{"formula": "monoclinic C₁₉H₁₉NS", "sg": "P2₁", "xc": "r2SCAN+rVV10 shifted to the HSE06 gap", "refractive index at long wavelengths": 1.79, "electronic permittivity": 3.21, "refractive index at 589 nm": 1.84, "birefringence at long wavelengths": 0.222, "birefringence at 589 nm": 0.261, "Abbe number": 20}
{"formula": "rhombohedral PuNiF₆", "sg": "R-3", "xc": "r2SCAN+U shifted to the HSE06 gap", "refractive index at long wavelengths": 1.57, "electronic permittivity": 2.47, "refractive index at 589 nm": 1.59, "birefringence at long wavelengths": 0.042, "birefringence at 589 nm": 0.046, "Abbe number": 47}
{"formula": "orthorhombic IrInS", "sg": "Pmn2₁", "xc": "r2SCAN shifted to the HSE06 gap", "refractive index at long wavelengths": 3.94, "electronic permittivity": 15.6, "refractive index at 589 nm": 4.54, "birefringence at long wavelengths": 0.232, "birefringence at 589 nm": 0.835, "onset of direct absorption at 1 per μm [eV]": 1.23}
{"formula": "C4H14B5NO11", "sg": "P-1", "xc": "r2SCAN+rVV10 shifted to the HSE06 gap", "refractive index at long wavelengths": 1.51, "electronic permittivity": 2.30, "refractive index at 589 nm": 1.52, "birefringence at long wavelengths": 0.043, "birefringence at 589 nm": 0.044, "Abbe number": 84}
{"formula": "tetragonal NpRhAlO₆", "sg": "P4₂nm", "xc": "r2SCAN shifted to the HSE06 gap", "refractive index at long wavelengths": 2.50, "electronic permittivity": 6.27, "refractive index at 589 nm": 2.71, "birefringence at long wavelengths": 0.194, "birefringence at 589 nm": 0.204, "onset of direct absorption at 1 per μm [eV]": 2.48}
{"formula": "monoclinic PdNaF₃", "sg": "P2₁/m", "xc": "r2SCAN shifted to the HSE06 gap", "refractive index at long wavelengths": 1.72, "electronic permittivity": 2.94, "refractive index at 589 nm": 1.79, "birefringence at long wavelengths": 0.129, "birefringence at 589 nm": 0.197, "Abbe number": 10}
{"formula": "monoclinic C₁₂H₁₁ClFeO", "sg": "P2₁", "xc": "r2SCAN+rVV10 shifted to the HSE06 gap", "refractive index at long wavelengths": 1.78, "electronic permittivity": 3.16, "refractive index at 589 nm": 1.81, "birefringence at long wavelengths": 0.101, "birefringence at 589 nm": 0.130, "Abbe number": 30}
{"formula": "orthorhombic ScMnTlSe₃", "sg": "Cmcm", "xc": "r2SCAN+rVV10 shifted to the HSE06 gap", "refractive index at long wavelengths": 2.83, "electronic permittivity": 7.98, "refractive index at 589 nm": 3.22, "birefringence at long wavelengths": 0.124, "birefringence at 589 nm": 0.270, "onset of direct absorption at 1 per μm [eV]": 2.37}
{"formula": "triclinic C₁₃H₁₅AlN₂", "sg": "P-1", "xc": "r2SCAN+rVV10 shifted to the HSE06 gap", "refractive index at long wavelengths": 1.80, "electronic permittivity": 3.23, "refractive index at 589 nm": 1.86, "birefringence at long wavelengths": 0.285, "birefringence at 589 nm": 0.351, "Abbe number": 14}
{"formula": "tetragonal LiNaO", "sg": "P4/nmm", "xc": "r2SCAN shifted to the HSE06 gap", "refractive index at long wavelengths": 1.61, "electronic permittivity": 2.60, "refractive index at 589 nm": 1.64, "birefringence at long wavelengths": 0.027, "birefringence at 589 nm": 0.030, "Abbe number": 38}
{"formula": "monoclinic CsH₅I₂O₆F₄", "sg": "P2₁/c", "xc": "r2SCAN shifted to the HSE06 gap", "refractive index at long wavelengths": 1.67, "electronic permittivity": 2.80, "refractive index at 589 nm": 1.70, "birefringence at long wavelengths": 0.070, "birefringence at 589 nm": 0.078, "Abbe number": 37}
{"formula": "trigonal TcCuKCl₆", "sg": "P-31c", "xc": "r2SCAN+rVV10 shifted to the HSE06 gap", "refractive index at long wavelengths": 2.22, "electronic permittivity": 4.92, "refractive index at 589 nm": 1.40, "birefringence at long wavelengths": 0.645, "birefringence at 589 nm": 0.896, "onset of direct absorption at 1 per μm [eV]": 1.33}
{"formula": "monoclinic AcIO₅", "sg": "C2/c", "xc": "r2SCAN shifted to the HSE06 gap", "refractive index at long wavelengths": 1.89, "electronic permittivity": 3.56, "refractive index at 589 nm": 1.93, "birefringence at long wavelengths": 0.035, "birefringence at 589 nm": 0.043, "Abbe number": 30}
{"formula": "NaUO2F2", "sg": "P21/c", "xc": "r2SCAN+U shifted to the HSE06 gap", "refractive index at long wavelengths": 1.77, "electronic permittivity": 3.15, "refractive index at 589 nm": 1.81, "birefringence at long wavelengths": 0.132, "birefringence at 589 nm": 0.145, "Abbe number": 31}
{"formula": "orthorhombic CuRb₂Cl₃", "sg": "Pnma", "xc": "r2SCAN+rVV10 shifted to the HSE06 gap", "refractive index at long wavelengths": 1.67, "electronic permittivity": 2.80, "refractive index at 589 nm": 1.70, "birefringence at long wavelengths": 0.025, "birefringence at 589 nm": 0.032, "Abbe number": 39}
{"formula": "Y3FeAlS7", "sg": "P63", "xc": "r2SCAN shifted to the HSE06 gap", "refractive index at long wavelengths": 2.38, "electronic permittivity": 5.67, "refractive index at 589 nm": 2.48, "birefringence at long wavelengths": 0.044, "birefringence at 589 nm": 0.063, "onset of direct absorption at 1 per μm [eV]": 2.86}